Simulation summary

With r2SCAN, we obtain for phosphorus solute at the Σ5 (310)[001] coincidence-site-lattice symmetric tilt boundary in bcc molybdenum (Γ = 1/0.78 atoms/nm²) (remark: this method missed its lab check) a lowest segregation energy, referenced to a substitutional site in bulk Mo (negative values favour segregation) of -1.62 eV.